HSE06 gives a Si dangling bond (backed by three Si) near the interface of HfO2 on Si(001) (0.7 Å into the Si from interface 2, the lower (001) face of Si against HfO2, total charge 0, reaction: Si• + H2O → Si-OH + H) (remark: one path at one site in one model; the bonds that change differ from those named; the released atom ends up bonded, not free; only one step of a longer route, starting from an intermediate; not checked against measurements) an energy of the transition state relative to the neutral dangling bond alone and H2O in the gas of -0.33 eV and an energy of the final state relative to the neutral dangling bond alone and H2O in the gas of -2.04 eV. r2SCAN predicts that an unsaturated bond on a Ga atom bonded to three N atoms, close to the interface of SiO2 on GaN(1-100) (0.7 Å into the GaN from interface 2, total charge 0, reaction: Ga• + H2O → Ga-OH + H) (remark: one path at one site in one model; a doubtful saddle; no saddle lies above both ends; not checked against measurements) has an energy of the transition state relative to the neutral dangling bond alone and H2O in the gas of 1.25 eV. HSE06 predicts that a threefold-coordinated Si atom with one dangling bond and three O neighbours, near the interface between SiO2 and Si(110) (4.3 Å into the amorphous SiO2 from interface 2, total charge 0, reaction: Si• + H2O → Si-OH + H) (remark: one path at one site in one model; an end point may not be fully relaxed; more than one step, with one saddle converged; r2SCAN's zero-point terms may not suit the hybrids; not checked against measurements) has an energy of the transition state relative to the neutral dangling bond alone and H2O in the gas of 0.35 eV. r2SCAN predicts that a Ge•(Si₂Ge) dangling bond near the relaxed Si0.5Ge0.5(001)/SiO2 boundary (1.4 Å into the Si0.5Ge0.5 from interface 1, total charge 0, reaction: Ge• + H2O → Ge-OH + H) (remark: one path at one site in one model; the released atom ends up bonded, not free; more than one step, with one saddle converged; not checked against measurements) has an energy of the transition state relative to the neutral dangling bond alone and H2O in the gas of 1.54 eV.